According to r²SCAN, Au$_{2}$Pd$_{5}$Cr in I4/mmm, No. 139 has a nearest-neighbour Cr–Pd distance of 2.79 Å, a nearest-neighbour Pd–Au distance of 2.79 Å and a NN Pd–Pd separation of 2.79 Å.

At the r²SCAN level, InAu$_{3}$Mg$_{2}$Gd$_{3}$ in Amm2, No. 38 shows a nearest-neighbour Mg–Au distance of 2.74 Å, a nearest-neighbour Au–In distance of 2.88 Å and a nearest-neighbour Gd–Au distance of 3.06 Å.

At the r²SCAN level, Cu$_{2}$Ba$_{2}$F$_{7}$ in P$\bar{1}$, No. 2 shows a nearest-neighbour Cu–F distance of 1.94 Å and a nearest-neighbour Ba–F distance of 2.52 Å.

According to r²SCAN, GaAu$_{4}$Sr$_{2}$Si$_{3}$ in P$\bar{4}$m2, No. 115 has a nearest-neighbour Au–Si distance of 2.49 Å, a nearest-neighbour Au–Ga distance of 2.60 Å and a nearest-neighbour Sr–Si distance of 3.35 Å.

At the r²SCAN level, CaSbO$_{2}$I in Cmcm, No. 63 shows a nearest-neighbour Sb–O distance of 2.11 Å, a nearest-neighbour Ca–O distance of 2.38 Å and a nearest-neighbour Ca–I distance of 3.40 Å.

According to r²SCAN, CsAcSe$_{2}$O$_{8}$ in P$\bar{3}$, No. 147 has a nearest-neighbour Se–O distance of 1.62 Å, a nearest-neighbour Ac–O distance of 2.49 Å and a nearest-neighbour Cs–O distance of 3.36 Å.

At the r2SCAN+U level, MgNiTiO$_{9}$P$_{2}$ in Pnma, No. 62 shows a nearest-neighbour P–O distance of 1.53 Å, a nearest-neighbour Ti–O distance of 1.81 Å, a nearest-neighbour Mg–O distance of 1.98 Å and a nearest-neighbour Ni–O distance of 2.04 Å.

According to r²SCAN, Ga$_{2}$Ni$_{4}$Sc$_{3}$ in C2/m, No. 12 has a nearest-neighbour Ni–Ga distance of 2.40 Å, a NN Ni–Ni separation of 2.40 Å and a nearest-neighbour Sc–Ni distance of 2.56 Å.

According to r²SCAN, FePt in Pmma has a nearest-neighbour Fe–Pt distance of 2.67 Å.

At the r²SCAN level, Ag$_{2}$Sc$_{3}$Y in Pmc2$_{1}$, No. 26 shows a nearest-neighbour Sc–Ag distance of 2.73 Å and a nearest-neighbour Y–Ag distance of 2.92 Å.

According to r²SCAN, Sn$_{2}$Ti$_{8}$C$_{3}$N$_{3}$ in P$\bar{3}$m1, No. 164 has a nearest-neighbour Ti–C distance of 2.07 Å, a nearest-neighbour Ti–N distance of 2.10 Å and a nearest-neighbour Ti–Sn distance of 2.93 Å.

According to r²SCAN, PtAsS in Pca2$_{1}$, No. 29 has a nearest-neighbour As–S distance of 2.30 Å and a nearest-neighbour Pt–S distance of 2.46 Å.

According to r²SCAN, In8Bi in I4/mmm has a NN In–In separation of 3.10 Å and a nearest-neighbour In–Bi distance of 3.22 Å.

According to r2SCAN+rVV10, LaK$_{2}$SbTe$_{4}$ in P2/m, No. 10 has a nearest-neighbour Sb–Te distance of 3.11 Å, a nearest-neighbour La–Te distance of 3.22 Å and a nearest-neighbour K–Te distance of 3.47 Å.

According to r2SCAN+U+rVV10, CoPbRbCl$_{5}$ in C2/c, No. 15 has a nearest-neighbour Co–Cl distance of 2.28 Å, a nearest-neighbour Pb–Cl distance of 2.76 Å and a nearest-neighbour Rb–Cl distance of 3.13 Å.

According to r2SCAN+rVV10, Cs2ZnBr4 in P21/m has a nearest-neighbour Zn–Br distance of 2.39 Å and a nearest-neighbour Cs–Br distance of 3.52 Å.